cubic In2O3 (space group Ia-3) in which Si replaces 1.56% of the In atoms (4.8×10²⁰ cm⁻³), periodic neutral impurity centers of point group -3, first coordination shell of 6 O, pristine r2SCAN lattice vectors, non-SOC calculation; LAK on r²SCAN geometries (remark: not checked against measurements; another form is close in energy, and other methods may prefer it); EV(doped) − EV(undoped) with the host cores aligned: 0.009 eV; retained spectral weight at the valence band maximum (VBM): 92 %; Si character at the top of the valence band: 0.0 %; ΔEC on doping (host-core aligned): -0.038 eV; spectral weight PKm(k) of the conduction band edge state: 99 %; projection of the CBM state onto Si: 0.5 %
ZnSe (F-43m) with 6.25% of the Zn atoms replaced by Al (1.4×10²¹ cm⁻³), non-SOC calculation, ordered array of neutral impurities, host at its undoped r2SCAN lattice constants; LAK on r²SCAN geometries (remark: not checked against measurements); EV(doped) − EV(undoped) with the host cores aligned: -0.123 eV; retained spectral weight at the valence band maximum (VBM): 95 %; Al character at the top of the valence band: 0.3 %; ΔEC on doping (host-core aligned): -0.100 eV; spectral weight PKm(k) of the conduction band edge state: 99 %; projection of the CBM state onto Al: 3.5 %
InGaZnO4 (R3m) with Br on 6.25% of the O sites (3.1×10²¹ cm⁻³), crystal with Ga and Zn in separate layers, periodic array of neutral dopants, site beside 1 Ga and 3 Zn, at the undoped r2SCAN lattice, site symmetry 3m, no spin-orbit coupling; TASK on r²SCAN geometries (remark: not checked against measurements; the structure may be peculiar to so small a cell); EV(doped) − EV(undoped) with the host cores aligned: -0.374 eV; retained spectral weight at the valence band maximum (VBM): 70 %; Br character at the top of the valence band: 8.7 %; ΔEC on doping (host-core aligned): -0.300 eV; spectral weight PKm(k) of the conduction band edge state: 87 %; projection of the CBM state onto Br: 1.4 %
P-4m2 Si3Ge with 7.5×10²⁰ Be atoms/cm³ occupying 6.25% of the Ge positions, ordered alloy, periodically repeated neutral dopants, lattice constants fixed at the undoped r2SCAN values, no SOC; LAK on r²SCAN geometries (remark: not checked against measurements); EV(doped) − EV(undoped) with the host cores aligned: 0.196 eV; retained spectral weight at the valence band maximum (VBM): 94 %; Be character at the top of the valence band: 4.1 %; ΔEC on doping (host-core aligned): 0.118 eV; spectral weight PKm(k) of the conduction band edge state: 94 %; projection of the CBM state onto Be: 0.6 %
Zn2SnO4 (P4122) with 6.25% of the Zn sites occupied by Zr (1.5×10²¹ cm⁻³), periodic neutral impurity centers of point group 2, first coordination shell of 6 O, pristine r2SCAN lattice vectors, non-SOC calculation; HSE06 on r²SCAN geometries (remark: not checked against measurements; another form is close in energy, and other methods may prefer it); EV(doped) − EV(undoped) with the host cores aligned: -0.102 eV; retained spectral weight at the valence band maximum (VBM): 84 %; Zr character at the top of the valence band: 0.2 %; ΔEC on doping (host-core aligned): -0.308 eV; spectral weight PKm(k) of the conduction band edge state: 97 %; projection of the CBM state onto Zr: 1.0 %
P-4m2 InAlP2 with 6.8×10²⁰ Mg atoms/cm³ occupying 6.25% of the Al positions, ordered alloy, periodically repeated neutral dopants, lattice constants fixed at the undoped r2SCAN values, no SOC; LAK on r²SCAN geometries (remark: not checked against measurements); EV(doped) − EV(undoped) with the host cores aligned: 0.047 eV; retained spectral weight at the valence band maximum (VBM): 98 %; Mg character at the top of the valence band: 0.3 %; ΔEC on doping (host-core aligned): 0.051 eV; spectral weight PKm(k) of the conduction band edge state: 98 %; projection of the CBM state onto Mg: 0.3 %
AlAs (F-43m) with Se on 3.12% of the As sites (6.8×10²⁰ cm⁻³), periodic array of neutral dopants, at the undoped r2SCAN lattice, no spin-orbit coupling; LAK on r²SCAN geometries (remark: not checked against measurements); EV(doped) − EV(undoped) with the host cores aligned: -0.060 eV; retained spectral weight at the valence band maximum (VBM): 98 %; Se character at the top of the valence band: 1.1 %; ΔEC on doping (host-core aligned): -0.041 eV; spectral weight PKm(k) of the conduction band edge state: 98 %; projection of the CBM state onto Se: 2.8 %
c-BN:Sn (F-43m) with Sn_B on 3.12% of B sites, 2.7×10²¹ cm⁻³, non-SOC calculation, ordered array of neutral impurities, host at its undoped r2SCAN lattice constants; TASK on r²SCAN geometries (remark: not checked against measurements); EV(doped) − EV(undoped) with the host cores aligned: -0.003 eV; retained spectral weight at the valence band maximum (VBM): 92 %; Sn character at the top of the valence band: 2.5 %; ΔEC on doping (host-core aligned): -0.231 eV; spectral weight PKm(k) of the conduction band edge state: 96 %; projection of the CBM state onto Sn: 13 %
GaAs (F-43m) with 6.25% of the Ga atoms replaced by Hg (1.4×10²¹ cm⁻³), non-SOC calculation, ordered array of neutral impurities, host at its undoped r2SCAN lattice constants; LAK on r²SCAN geometries (remark: not checked against measurements); EV(doped) − EV(undoped) with the host cores aligned: 0.262 eV; retained spectral weight at the valence band maximum (VBM): 85 %; Hg character at the top of the valence band: 7.2 %; ΔEC on doping (host-core aligned): 0.077 eV; spectral weight PKm(k) of the conduction band edge state: 97 %; projection of the CBM state onto Hg: 1.5 %
hexagonal SiC (4H, P6₃mc) with 1.3×10²¹ Se atoms/cm³ occupying 2.78% of the Si positions, neutral impurity under periodic boundary conditions, cubic-like (k) site surrounded by 4 C, site-symmetry group 3m, cell held at the undoped r2SCAN lattice, without spin-orbit coupling; HSE06 on r²SCAN geometries (remark: not checked against measurements; another form is close in energy, and other methods may prefer it); EV(doped) − EV(undoped) with the host cores aligned: -0.054 eV; retained spectral weight at the valence band maximum (VBM): 98 %; Se character at the top of the valence band: 0.6 %; ΔEC on doping (host-core aligned): -0.107 eV; spectral weight PKm(k) of the conduction band edge state: 89 %; projection of the CBM state onto Se: 13 %
InSb (F-43m) with Ge on 6.25% of the In sites (9.0×10²⁰ cm⁻³), periodic array of neutral dopants, at the undoped r2SCAN+rVV10 lattice, no spin-orbit coupling; TASK on r²SCAN geometries (remark: not checked against measurements); EV(doped) − EV(undoped) with the host cores aligned: -0.062 eV; retained spectral weight at the valence band maximum (VBM): 98 %; Ge character at the top of the valence band: 0.7 %; ΔEC on doping (host-core aligned): -0.375 eV; spectral weight PKm(k) of the conduction band edge state: 85 %; projection of the CBM state onto Ge: 7.4 %
GaAs (F-43m) with 6.25% of the Ga atoms replaced by Y (1.4×10²¹ cm⁻³), non-SOC calculation, ordered array of neutral impurities, host at its undoped r2SCAN lattice constants; r2SCAN (remark: not checked against measurements); EV(doped) − EV(undoped) with the host cores aligned: -0.116 eV; retained spectral weight at the valence band maximum (VBM): 95 %; Y character at the top of the valence band: 6.8 %; ΔEC on doping (host-core aligned): 0.107 eV; spectral weight PKm(k) of the conduction band edge state: 85 %; projection of the CBM state onto Y: 0.4 %
InSb (space group F-43m) doped with 4.5×10²⁰ cm⁻³ Ge occupying 3.12% of the Sb sublattice, periodically arranged neutral impurities, cell dimensions from r2SCAN+rVV10 for the undoped crystal, no spin-orbit interaction; r2SCAN (remark: not checked against measurements); EV(doped) − EV(undoped) with the host cores aligned: 0.053 eV; retained spectral weight at the valence band maximum (VBM): 99 %; Ge character at the top of the valence band: 2.5 %; ΔEC on doping (host-core aligned): 0.022 eV; spectral weight PKm(k) of the conduction band edge state: 100 %; projection of the CBM state onto Ge: 1.6 %